Computed values

Within r2SCAN meta-GGA, Ni substituting for Au (next to 9 Au and 1 In) in Au5In in P4/mmm (1 in 20) is found to have a DOS within ~0.4 eV of EF of 0.365 states/eV per atom.
Within r2SCAN+rVV10+SOC, a neutral Hf vacancy (site 1 of 4) in Hf4ZrS9Te in P3m1 (45-atom cell) is found to have a DOS within ~0.4 eV of EF of 0.052 states/eV per atom.
A neutral magnesium vacancy (7-fold site) in Mg₆La₂Si₃ in P31m, No. 157 (66-atom supercell) was studied in HLE17 (remark: doubtful), where its DOS within ~0.4 eV of EF equals 0.719 states/eV per atom.
Within TM, a neutral tungsten vacancy in Nb₄WC₂N₃ in P6̄m2, No. 187 (40-atom supercell) is found to have a DOS within ~0.4 eV of EF of 0.462 states/eV per atom.
A neutral interstitial nitrogen atom in Mn₂AuC in P6₃/mmc, No. 194 (32-atom supercell) was studied in HSE06 hybrid DFT, where its DOS within ~0.4 eV of EF equals 0.329 states/eV per atom, its spin polarization near the Fermi level equals -14.09 %, its total spin moment ms of the cell equals 48.6 Bohr magnetons and its largest on-site spin moment equals 3.249 Bohr magnetons.
Within HSE06 hybrid DFT, Cr substituting for Si in Ta2Si in I4/mcm (1 in 8) is found to have a DOS within ~0.4 eV of EF of 0.444 states/eV per atom.
Within DFT-LDA, Hf₃ZrO in Pm3̄m, No. 221 is found to have a DOS within ~0.4 eV of EF of 0.788 states/eV per atom.
Cadmium incorporated on the magnesium sublattice in MgScIrPt in P4mm, No. 99 (site fraction 1/8) was studied in rev-vdW-DF2, where its DOS within ~0.4 eV of EF equals 0.275 states/eV per atom.